* a bilayer of MoSiGeN4 (N-Ge-N-Mo-N-Si-N from the bottom) on MoSiGeN4 (N-Si-N-Mo-N-Ge-N from the bottom) sliding from AbBcBbA BaAcAaB to AbBcBbA CbBaBbC stacking, sites lettered from the bottom, anions in capitals: rev-vdW-DF2 (remark: not checked against measurements; this method probably binds layers somewhat too strongly) interlayer binding energy (in AbBcBbA BaAcAaB stacking) 22.66 meV/Å², sliding barrier (out of AbBcBbA BaAcAaB stacking) 31.82 meV per unit cell, sliding barrier per area (out of AbBcBbA BaAcAaB stacking) 4.208 meV/Å², sliding barrier (out of AbBcBbA CbBaBbC stacking) 1.58 meV per unit cell
* tantalum interfacial diffusion at the coincidence-lattice interface of Cu(111) against Si3N4(0001) in its β phase, matched at 9:1 surface cells, rotated by 0°, Si3N4 strained by -0.3% and -0.3%: PBEsol (remark: the same calculation in r2SCAN missed its lab check; an idealized interface) activation energy Q for diffusion parallel to [-101], incl. any defect formation 1.38 eV, activation energy Q for diffusion parallel to [1-21], incl. any defect formation 1.38 eV, activation energy difference relative to bulk diffusion, along the easiest direction -0.59 eV, segregation-corrected activation energy difference, Q_gb + E_seg − Q_bulk (easiest direction) -1.16 eV
* gas-phase dissociative ionization e⁻ + CuCp(OH) → CuCp⁺ + OH + 2 e⁻: CCSD(T)//ωB97X-D3(BJ) (remark: not checked against measurements) reaction threshold energy from thermochemistry at 0 K 10.48 eV
* Os [P63/mmc, #194], Sb solute: RPBE on r²SCAN geometries (remark: the same calculation in r2SCAN missed its lab check on differences between solutes) activation energy for vacancy-mediated diffusion at equilibrium, referenced to the most stable site 5.38 eV
* MoCl5 on bare, buckled-dimer Si0.5Ge0.5(100) with p(2×2) periodicity, coverage 0.82 per nm², intact: rev-vdW-DF2//r²SCAN+rVV10 (remark: the same calculation in r2SCAN+rVV10 missed its lab check; the gap nearly closes, so it's sensitive to the cell and method; one random arrangement of the alloy; at best metastable, as a reacted form is lower in r2SCAN+rVV10) adsorption energy E_ads (negative = exothermic) -2.23 eV
* TaN [Fm-3m], free-standing 0.42 nm diameter [110] nanowire, 4 atoms per repeat, as Ta2N2: r2SCAN (remark: magnetic here, unlike the bulk, perhaps spuriously) average change in bond distances from the unrelaxed bulk cut to the optimized geometry -8.5 %, maximum internuclear distance across the wire 2.7 angstrom
* (111) surface of TiN with a full NH overlayer where the next nitrogen layer would lie, Zr atom (in C6H18N3Zr; bonded to 3 N, and to 3 N of the surface) of the adsorbed product of the step N-H* + Zr(NMe2)4 → N-Zr(NMe2)3* + HNMe2, coverage 1.08 per nm²: RPBE ΔSCF on r²SCAN+rVV10 geometries (remark: not checked against measurements; an idealized termination; the product may have lower forms; less sure for a transition metal in a compound) core-level Zr 3d5/2 binding-energy shift (relative to Zr bonded to 4 N in gaseous Zr(NMe2)4, after adding the adsorbate-free surface's work function) -2.17 eV
* the gas-phase protolysis ScCp2Cl + CH3OH → Sc(CH3O)CpCl + CpH: ωB97M-V//ωB97X-D3(BJ) (remark: this method missed its lab check on activation energies; the saddle lies below the separated products) enthalpy of activation at 298 K (singlet pathway, from separated reactants) 29.5 kJ mol⁻¹